Q: What does r2SCAN+rVV10 give for a surface Pt atom (bonded to 9 Pt, and to In of the adsorbate; level with the adsorbate-free surface's top heavy atom; one of 3 alike) beside reacted InMe3 (split into CH3In (on Pt) and 2 × CH3 (on Pt)) on bare Pt(111) (coverage 0.94 per nm²) (remark: other products may be lower)?
A: The min. Pt-Pt bond distance is 2.74 Å, the largest bond length d(Pt–Pt) is 2.86 Å and the r(Pt_surf–In_ads) is 2.67 Å.